Calculated properties

diamond cubic Si in Fd-3m, Pd on Si's site, charge -1, spin 1/2, about C1 symmetry, nucleus: Pd with 4 Si at 2.31 to 2.36 Å, part of the defect and with the most spin by r2SCAN on HSE06 geometries (remark: not the lowest state that a search found; the ground state is unsure) → net spin on the atom (in its Voronoi cell) 0.205 electrons